Calculated properties

step in which adsorbed CH3CH2OH and adsorbed O react to give adsorbed CH3CH2O and adsorbed OH on W(110) / harmonic transition-state theory on optB88-vdW//rev-vdW-DF2 (remark: the same calculation in rev-vdW-DF2 missed its lab check on barriers) / log10 of the site-normalized backward rate constant in s⁻¹ at unit coverages, 300 °C 9.1
reaction Rh(acac)(cod)(g) + 53/4 O2(g) → Rh(s) + 13 CO2(g) + 7 H2(g) + 5/2 H2O(g), acac: acetylacetonate, cod: 1,5-cyclooctadiene / CCSD(T) with measured sublimation enthalpies / reaction enthalpy ΔH at T = 298 K -56.70 eV
Ge_2O≡Ge dangling bond near the Ge(001)/SiO2 interface, 0.6 Å on the germanium side of interface no. 1 / HSE06 hybrid DFT (remark: one site in one model; a metastable level; this method failed its lab check on Si and SiC) / thermodynamic charge-state transition energy (+1/0) from the top of the germanium valence band 0.14 eV / thermodynamic charge-state transition energy (0/-1) from the top of the germanium valence band 0.03 eV
Au3Cd [Pm-3m, cubic] / PBEsol + Boltzmann transport with electron-phonon scattering (remark: the same calculation in r2SCAN missed its lab check) / resistivity due to electron-phonon scattering at 295 K 5.62 micro-ohm cm / electron mean free path at 295 K, ρλ/ρph 15.8 nm
Mo(110) with 3.6 Cl/nm² on the terrace, etch step *MoO2 + *Cl → MoO2Cl(g) (the Mo is an adatom, and takes Cl from the terrace), surface unit cell of 1.12 nm² / RPBE//r²SCAN+rVV10 (remark: not checked against measurements; the open-shell product is less sure) / ΔE_rxn (to separated products) 3.69 eV / reaction energy of the product desorption step 3.64 eV / desorption energy of the gas-phase product from its most stable adsorbed configuration found 3.67 eV
α-aluminum(III) oxide [R-3c, rhombohedral], Al-site Zn, charge state -1, free-carrier scattering neglected, defect concentration 1 × 10²⁰ cm⁻³, directionally averaged / r²SCAN + T-matrix and Boltzmann transport (remark: this method missed its lab check on dopants that give free carriers; the defect's scattering is probably a little low) / κL reduction at 300 K 20 % / excess thermal resistivity at 300 K 6.3 m K/kW
Mo interstitial in a-Nb2O5, in charge state 0, mean value across supercells / PBEsol on r²SCAN geometries (remark: not checked against measurements; a learned potential made the glass) / energy barrier to migrate 10 Å from the most stable site 2.83 eV
non-crystalline HfO2 with 6.7 surface OH groups per square nanometer, reaction [C6H5N]H* + Hf(OtBu)4 → [C6H5N]Hf(OtBu)3* + tBuOH (Hf(OtBu)4 = tetrakis(tert-butoxo)hafnium) at a full inhibitor layer of aniline (bound by aniline + OH* → C6H6N* + H2O; 4.2 per nm²), 1.19 nm² surface unit cell, gas-phase pressure of 10 Pa / transition-state theory on rev-vdW-DF2//r²SCAN+rVV10 (remark: not checked against measurements; crowded by its periodic images; from a constrained structure, not a true saddle; one patch of a glass that a learned potential made; the products lie above the transition state; with estimated vibrations) / log10 of the net turnover frequency in s⁻¹ at 150 °C, neglecting competing reactions -35.3 / log10 of the net turnover frequency in s⁻¹ at 250 °C, neglecting competing reactions -30.1 / log10 of the net turnover frequency in s⁻¹ at 350 °C, neglecting competing reactions -26.6
wurtzite gallium mononitride [P63mc, hexagonal], N–Al complex (N_i–Al_Ga), charge -1, C1 symmetry, local vibrational mode: the highest of 8 / PBEsol at r²SCAN's lattice / harmonic wavenumber ν̃ 1064 cm⁻¹
vitreous InGaZnO4, reaction Zn-O + H2O → Zn-OH + H-O of one molecule with one Zn-O bond, at one 1.99 Å bond picked for a low product, with the attacked Zn bonded to 4 O, and the leaving O to 1 Ga, 1 Zn and 1 In at angles of 100° and 116° to the bond, in the product / r²SCAN+rVV10 (remark: a learned potential made the glass; other bonds change too; the molecule falls apart with no barrier) / net charge on the attacked Zn by Bader partitioning 1.30 e / AIM charge on the departing oxygen atom -1.31 e / q_Bader(O of the molecule) -1.32 e / Bader charge on the transferred H atom 0.65 e
dimerized Si(100) (2×1) with a single Cl chemisorbed on every dimer atom, one impact of a neutral 25 eV Ar atom, incident along the normal, on a line that passes 1.91 Å from Si 1.2 Å below the top and 0.14 Å from Si 2.5 Å below the top, slab at 0 K, depths below the host's highest atom, negative above it / r²SCAN molecular dynamics (remark: the slab is thin for this impact; one trajectory, not a mean) / projectile depth after 37.3 fs -0.66 angstrom / projectile depth after 43.4 fs -0.02 angstrom / projectile depth after 57.3 fs 1.11 angstrom / projectile depth after 103.3 fs 1.72 angstrom / projectile depth after 269.2 fs 2.89 angstrom / projectile depth after 389.2 fs 3.99 angstrom
V_O near the a-ZrO2/a-Al2O3 interface, 0.1 Å into the amorphous Al2O3 from interface 1, total charge +1, reaction: H in the O vacancy → the vacancy + H on a nearby anion / r2SCAN meta-GGA (remark: one path at one site in one model; an end point may not be fully relaxed; the reactants have a lower arrangement; only H's modes are counted; not checked against measurements) / zero-point vibrational energy (ZPVE) correction to the forward barrier height, with H -0.061 eV / zero-point vibrational energy (ZPVE) correction to the forward barrier height, deuterium case -0.043 eV / ΔZPE‡_rev (H) -0.167 eV / ΔZPE‡_rev (D) -0.118 eV / change in reaction energy due to zero-point energy, for hydrogen 0.107 eV / reaction ZPE change, products minus reactants, with D 0.075 eV
wz-GaN with a cation-site Gd concentration of 8.33%, (0001) film, +1% epitaxial strain, one Ga44Gd4N48 SQS supercell / r²SCAN+rVV10 (remark: not checked against measurements) / unit-cell dimension a 3.267 angstrom / lattice constant c 5.186 angstrom
ZrO2:La,Ta (6.25 and 6.25 cat%, respectively) in the monoclinic P21/c phase, film constrained in plane to the (001) net of the polar phase, biaxially strained by +2%, own lowest-energy orientation, alloy modeled by one Zr28La2Ta2O64 SQS / DFT (PBEsol) (remark: not checked against measurements) / mean static dielectric constant at fixed strain 22.2 / clamped out-of-plane static permittivity, with the long and twofold axes both in the film plane 25.5 / average high-frequency dielectric constant ε∞ 5.30 / smallest principal component of the clamped static dielectric tensor 18.3 / intermediate principal value of the clamped static dielectric tensor 22.5 / maximum principal value of the clamped static dielectric tensor (constant strain) 25.8
a free-standing (101) film of 3 cation layers cut from tetragonal (P42/nmc) Hf0.5Zr0.5O2, indexed on a 3.6 × 3.6 × 5.2 Å cell, Hf and Zr in alternate planes, bare / LDA on r²SCAN+rVV10 geometries (remark: not checked against measurements; it may have no barrier to the lower form; only metastable) / surface energy per unit area (mean of both faces) 1.4 J m-2 / E_rel (reference: bulk monoclinic P21/c) 758.7 meV per cation / abs. face-to-face vacuum-level offset 0.03 eV
gas-phase dissociative electron attachment e⁻ + AlCl2(dmp) → AlCl(dmp) + Cl⁻, dmp: 3-dimethylaminopropyl / B2GP-PLYP-D3(BJ)//ωB97X-D3(BJ) (remark: not checked against measurements) / thermochemical threshold Eth(0 K) 1.90 eV
Cl⁻ + CH2F⁺ ion-pair channel of gas-phase CH2FCl under electron impact / B2GP-PLYP-D3(BJ)//ωB97X-D3(BJ) (remark: not checked against measurements) / thermochemical threshold Eth(0 K) 8.99 eV
low-cristobalite SiO2 (101) facet terminated by single silanols at 4.9/nm², surface O atom (bonded to 2 Si, and to Hf of the adsorbate; 1.3 Å below the adsorbate-free surface's top heavy atom) beside intact adsorbed HfCl4, θ = 0.61 nm⁻² / r²SCAN ΔSCF on r²SCAN+rVV10 geometries (remark: its lab check passed, but had no case like this) / O 1s BE (vs. E_vac of the adsorbate-free surface, one-point calibration to experiment) 538.97 eV / O 1s chemical shift referenced to the substrate's own O 1s line 1.00 eV / initial-state contribution to the O 1s core-level shift relative to the substrate peak 1.27 eV / final-state contribution to the O 1s core-level shift relative to the substrate peak -0.27 eV
isolated system of one neutral scandium atom and one neutral zirconium atom, lowest-energy electronic solution found, vs. two non-interacting atoms / scalar-relativistic ωB97M-V (remark: not checked against measurements) / interaction potential at an internuclear distance of 0.6 Å 849.5 eV / interaction potential at an internuclear distance of 0.7 Å 515.3 eV / interaction potential at an internuclear distance of 0.8 Å 315.9 eV / interaction potential at an internuclear distance of 0.9 Å 194.6 eV / interaction potential at an internuclear distance of 1 Å 124.2 eV / interaction potential at an internuclear distance of 1.1 Å 79.73 eV
first transition state in the aqueous cleavage of the Si-O bond of Si((CH2)3NH2)(OH)2-OSiH3 (a cluster model of a low-k film or a silane's monolayer) by HF, 3 further explicit waters, etchant at 1 mol/L, associative path; at this point: Si-F forms / ωB97M-V/SMD//B3LYP-D4 / Wiberg bond index (WBI) for the Si-O bond to the departing group 0.63 / IAO partial charge of the central Si 1.79 e / IAO partial charge of the leaving oxygen atom -1.03 e / forming-bond Si–F Wiberg index 0.21
copper dialuminide [I4/mcm, tetragonal] / PBEsol on r²SCAN geometries / ΔHf -0.2 eV/atom [observed: formation enthalpy = -40.2 kJ/mol (θ)]
Si(001)/SiO2 interface, model 3, Si dangling bond (backed by three Si, a model of the Pb1 centre) near the interface, 1.0 Å into the Si from interface 1, total charge 0, reaction: Si• + H2 → Si-H + H / HSE06 + transition-state theory with a kT/h prefactor (remark: one path at one site in one model; this method missed its lab check) / log10(kf/s⁻¹) with zero-point energy correction at 125 °C -0.9 / log10(kf/s⁻¹) with zero-point energy correction at 400 °C 5.0 / common logarithm of the zero-point-corrected back-reaction rate in s⁻¹ at 125 °C 10.9 / common logarithm of the zero-point-corrected back-reaction rate in s⁻¹ at 400 °C 12.0
fluorinated In2O3(111) surface of the bixbyite phase at a F coverage of 3.4 nm⁻², reaction In(C2H5)2* + F* → In vacancy + InF(C2H5)2(g) at a top In atom (originally bonded to 3 O and 3 F), surface unit cell of 1.78 nm² / HSE06-D3(BJ)//r²SCAN+rVV10 (remark: not checked against measurements; a state may be metastable) / E_des of the etch product 2.53 eV
NMe3 adsorbed on bare RuO2(110), coverage 0.85 × 10¹⁴ cm⁻², molecular state / vdW-DF2 / minimum N-Ru distance between adsorbate N and surface Ru 2.41 angstrom
monoclinic zirconium(IV) oxide, Zr-site Si, charge -1, spin 1/2, about C1 symmetry, nucleus: Zr with 7 O at 2.04 to 2.28 Å, 3.46 Å from the atom with the most spin / HSE06 hybrid DFT (remark: the isotropic part is numerically unsure by about 3 MHz; the isotropic part lacks core polarization) / isotropic component of the ⁹¹Zr hyperfine tensor -8.28 MHz
InGaZnO4 (R3m) with Lu on 25% of the Zn sites (3.1×10²¹ cm⁻³), crystal with Ga and Zn in separate layers, periodic array of neutral dopants, at the undoped r2SCAN lattice, no spin-orbit coupling / r2SCAN meta-GGA (remark: the same calculation in HSE06 missed its lab check) / ΔEBM (pristine host, rigid-band model, equal electron density) 1.984 eV / optical effective mass of the undoped host in the rigid-band approximation at the same electron concentration 0.659 m_e / rigid-band unscreened plasma energy of the pristine host at equal electron density 2.53 eV
threefold-coordinated Si atom (O_3≡Si•) near the interface of SiO2 on polar 4H-SiC faces, 4.6 Å into the amorphous SiO2 from interface 1, the Si face, (0001), of 4H-SiC against SiO2, total charge +1, reaction: Si-H + H on an anion → bare Si + H2 / HSE06 hybrid DFT (remark: one path at one site in one model; the bonds that change differ from those named; this method missed its lab check) / energy of the initial state relative to the neutral dangling bond alone, H2 in the gas and a hole at the valence edge of 4H-SiC -2.53 eV / energy of the transition state relative to the neutral dangling bond alone, H2 in the gas and a hole at the valence edge of 4H-SiC -1.32 eV / energy of the final state relative to the neutral dangling bond alone, H2 in the gas and a hole at the valence edge of 4H-SiC -2.07 eV
amorphous SiO2/amorphous InGaZnO4 heterostructure, Si atom (bonded to 1 F at 1.58 Å and 3 O at 1.58 to 1.66 Å; bonded to the added F; 1.5 Å into the amorphous SiO2 from the interface) at an O vacancy with added F (charge +1; 2.1 Å into the amorphous SiO2 from the interface) in a stack / PBEsol ΔSCF on HSE06 geometries (remark: atoms' shifts narrowly missed their lab check; one small model of the interface; includes a wider rearrangement of the stack; atoms move off their sites; the frozen core made Si's shifts 12% too large in test molecules) / XPS binding-energy shift of Si 2p from the same atom's defect-free value 0.66 eV / Si 2p core-level shift in the initial-state approximation, with respect to the same atom in the absence of the defect 0.58 eV / core-hole screening contribution to the Si 2p shift with respect to the same atom in the absence of the defect 0.08 eV
hydroxylated anatase TiO2(001), with 4.7 terminal OH per nm², reaction O-H* + SiMe3(NMe2) → O-SiMe3* + HNMe2 (first ligand exchange), 1.28 nm² cell / r²SCAN+rVV10 (remark: this method missed its lab check on barriers; a barrierless path may exist; a higher saddle may lie on the way; a lower path may exist; the saddle covers only a later part of the step) / Ea from an intermediate 0.79 eV / TS energy vs. separated reactants -0.53 eV / reverse barrier from the adsorbed products 0.93 eV
Yb-doped antipolar orthorhombic Pbca HfO2 with 12.5% Yb on the cation sites and 3.12% charge-compensating O vacancies on the O sites, no applied stress, one SQS realization with cell contents Hf28Yb4O62 / r2SCAN meta-GGA (remark: not checked against measurements) / shortest pseudocubic lattice parameter 5.046 angstrom / intermediate axis length of the pseudocubic unit cell 5.114 angstrom / longest edge of the pseudocubic cell 5.246 angstrom
decomposition of chemisorbed or physisorbed AlF2 to surface-bound AlF and F on Al/Rh-terminated RhAl(110) / RPBE//rev-vdW-DF2 / forward activation barrier from the adsorbed reactant 0.79 eV
vitreous CaMgSi2O6, reaction Si-O + H2O → Si-OH + H-O of one molecule with one Si-O bond, at one 1.61 Å bond picked for a low transition state, with the attacked Si bonded to 4 O, and the leaving O to 1 Si and 3 Ca at angles of 94°, 105° and 136° to the bond, with the molecule beside it, before it reacts / r²SCAN+rVV10 (remark: a learned potential made the glass; other bonds change too) / d(Si–O) between the attacked and leaving atoms 1.61 angstrom / interatomic distance from the attacked Si center to the O of the reacting molecule 3.31 angstrom / separation between the incoming molecule's O and the transferred H 1.06 angstrom / O(leaving)–H(transferred) distance 1.36 angstrom